First-principles data

crystal  symmetry  case  functional  remark  result  measured
Mg5O4(OH)2  R-3m  -  r²SCAN+rVV10  -  K_0 111 GPa  -
Cr3Se8  R-3  -  r2SCAN  -  V/N 20.9 A^3/atom  -
NdFe4Al8  I4/mmm  -  r²SCAN+DMFT at 600 K with a fixed double counting  4f levels left out  percentage of magnetic-ion-derived states at the poorer edge of the DMFT gap E_g, reported as 0 if E_g is zero or set by a wide band 0.00 %  -
Ni9Si2Sb  P4/mmm  -  the RPA on the volume (on r²SCAN's orbitals)  -  equilibrium volume V_0 within the random phase approximation (RPA) 11.46 A^3/atom  -
NdOsBr  P-3m1  -  vdW-DF-cx  4f moments left out  net spin moment 0.00 μB per atom  -
RbAlP  C2/m  -  r2SCAN  -  K_0 32 GPa  -
CaB4  P4/mbm  (111) surface  r2SCAN  -  γ_surf 1.94 J/m2  -
CNS2F5  P-1  (001) surface  r²SCAN+rVV10  -  IP 7.28 eV  -
Sr3MgSb2O9  P-3m1  -  r2SCAN  -  net spin moment 0.00 μB per atom  -
Ag6SiF12  P-1  -  r2SCAN  -  calculated smallest direct band-gap energy E_g,dir 0.51 eV  -
α-NbO2  -  -  HSE06  -  calculated smallest direct band-gap energy E_g,dir 1.64 eV; calculated band gap with SOC 1.49 eV  band gap = 0.88 eV
GdZnSn  P63/mmc  -  r2SCAN  -  V/N 23.6 A^3/atom  -